Computed values

Q: What does r2SCAN meta-GGA give for K$_{2}$BaSnTe$_{4}$ (I-42m, no. 121)?
A: The theoretical energy gap is 1.21 eV.